Simulation summary

* TiNiAl2 [P3m1]: PET-OMat-S (machine-learned potential) formation energy -0.21 eV per atom
* Ca2Pd3Zn [R-3m, rhombohedral]: PBEsol density of states within about 0.4 eV of the Fermi level 0.342 states/eV per atom
* (100)-oriented LaAuGaAl2 surface [Imm2, orthorhombic], d_slab = 8.6 Å: r2SCAN+SOC work function 4.05 eV
* In5Ga2P3Sb4 [Cm], neutral In interstitial, 42-atom cell, from the pure elements: r²SCAN formation energy 1.10 eV
* (100)-oriented Cr4Ru surface [I4/m, tetragonal], d_slab = 9.6 Å: r²SCAN mean distance to the nearest neighbour 2.380 Å, distance between the film's outermost nuclei 8.521 Å, shortest distance between two atoms 2.277 Å
* Ca2MgAl3 [R-3m], Sn substituting for Al, 1 in 24: r2SCAN+D3(BJ)-ATM substitution energy -0.53 eV
* (100)-oriented PbFCl-type BaFI surface, d_slab = 9.2 Å: PBEsol electron affinity 1.48 eV
* VNi [P4/nmm, tetragonal], substitutional Au impurity at the Ni site, substituted fraction x = 1/16: PBEsol substitution energy 0.70 eV
* Co2BiO6 [P-31m, trigonal], neutral Co self-interstitial, 27-atom host supercell: r²SCAN density of states within about 0.4 eV of the Fermi level 0.473 states/eV per atom, spin polarisation near the Fermi level -10.64 %, net spin moment of the cell 0.536 μB, largest spin moment on one atom 0.064 μB
* MgCd3Te4 [Pmm2], Ga substituting for Cd (site 1 of 2), 1 in 12: LDA (remark: doubtful) net spin moment of the cell 0.492 μB, largest spin moment on one atom 0.112 μB
* MgC2 [P42/mnm], Ru substituting for Mg, 12.5% Ru: MGGAC calculated widest gap near the Fermi level 2.197 eV, calculated gap between filled and empty levels 2.197 eV
* TaIr2 [I41/amd, tetragonal]: PBEsol lowest optical phonon at the zone centre (negative if imaginary) 53.17 cm⁻¹
* (110)-oriented SrZrPd2 surface [P4/mmm, tetragonal], d_slab = 7.2 Å: r2SCAN+SOC work function 2.96 eV
* (100)-oriented V7W2Mo2 surface [C2/m, monoclinic], d_slab = 5.4 Å: PBEsol work function 3.67 eV
* Sc5As3 [P63/mcm, hexagonal]: PBEsol density of states within about 0.4 eV of the Fermi level 0.748 states/eV per atom
* Nb5W3 [P4/mmm, tetragonal]: PBEsol elastic constant C33 352.4 GPa, elastic constant C44 47.74 GPa, Poisson's ratio (Hill average) 0.370, longitudinal speed of sound in a polycrystal 4.997 km/s, transverse speed of sound in a polycrystal 2.271 km/s, elastic Debye temperature 298.1 K
* Ti6As2O [C2/m, monoclinic]: PBEsol volume 14.2 Å³ per atom
* Ir4SbAs3S4 [R3, rhombohedral]: PBEsol hole mass (harmonic mean over directions) 0.507 m_e, energy of mixing from IrSbS and IrAsS in the P213 structure 24.04 meV/atom
* SnPbSb2O4Cl2 [Amm2]: MACE-MPA-0 (machine-learned potential) formation energy -1.43 eV per atom
* CeRu4P12 [Im-3], neutral P vacancy, 34-atom cell: PBEsol mean outward shift of the defect site's first shell of neighbours 0.028 Å, largest shift of a host atom 0.202 Å
* chalcopyrite ZnSiAs2 [I-42d], Be substituting for Si, 1 in 8: BEEF-vdW (remark: doubtful: it includes the strain energy of another functional's geometry) substitution energy 0.92 eV
* BiSb3S3Te3 [Pm, monoclinic], two-dimensional crystal, thickness of 2 layers: HISS+SOC (remark: doubtful) ionization energy 5.27 eV
* ordered Cs1.5Rb0.5S [P-4m2, tetragonal], substitutional O impurity at the S site, substituted fraction x = 1/16: DD-r2SCANH calculated widest gap near the Fermi level 3.793 eV, calculated gap between filled and empty levels 3.793 eV
* Ta2GaC MAX phase, substitutional Lu impurity at the Ta site, substituted fraction x = 1/16: r2SCAN+SOC density of states within about 0.4 eV of the Fermi level 0.324 states/eV per atom
* Pt3Cu [R-3m], (11-20) surface, 8.2 Å film: AM05 work function 5.04 eV
* (001)-oriented Zr2PdSe6 surface [C2/m, monoclinic], d_slab = 10.1 Å: r²SCAN density of states within about 0.2 eV of the Fermi level 0.613 states/eV per atom
* InAl4P4As [Imm2], neutral P vacancy (site 2 of 4), 30-atom cell: HISS (remark: doubtful) calculated widest gap near the Fermi level 0.640 eV, calculated gap between filled and empty levels 0.640 eV
* KHgS [C2/m, monoclinic]: optB88-vdW (remark: doubtful) hole mass (harmonic mean over directions) 1.525 m_e
* AgNCO [R-3, rhombohedral]: r2SCAN+rVV10 formation energy 0.35 eV per atom
* Pd10InHgSe2 [I4/mmm]: r²SCAN formation energy -0.32 eV per atom
* Ta2W2MoS10, neutral Ta vacancy (site 1 of 2) in a sheet, 30-atom cell, from the pure elements: PBEsol formation energy 6.48 eV
* (0001)-oriented GaSb surface [R-3m, rhombohedral], d_slab = 14.2 Å: HSE06 work function 4.99 eV; vs lab value: GaSb (zincblende, F-43m): work function = 4.76 eV